Calculated properties

compound & case & method & remark & ionisation energy (vertical) [eV] & first adiabatic ionization energy (cation relaxes to a rearranged structure) [eV] & EA (adiabatic) [eV] & VDE (anion) [eV] \\
\hline
gaseous GaCp3 & name: tris(cyclopentadienyl)gallium & B2GP-PLYP-D3(BJ)//ωB97X-D3(BJ) & not checked against measurements & 8.08 & 7.55 & 0.76 & 1.72 \\